[DFT-LDA] rocksalt ZrN, +2.4% biaxial strain parallel to (001), zero out-of-plane strain: electronic DOS in a window of about ±0.2 eV centered on the Fermi energy = 0.345 states/eV per atom, mean Fermi velocity ⟨vF⟩ = 9.794 10⁵ m/s
[r2SCAN meta-GGA] ordered Mg0.5Zn0.5O in Cm, no. 8: lattice parameter a = 21.34 Å, cell length b = 3.263 Å, c lattice constant = 5.632 Å, calculated density = 4.273 g/cm3, mean nearest-neighbour distance = 1.967 Å, conventional unit-cell parameter β = 105.2 deg
[GGA-PBE] BaCaAs in I4/mmm: heat of formation = -0.8 eV/atom
[DFT-LDA] MnRhLi2 in Fm-3m, at 3 GPa: calculated E_gap = 0.0 eV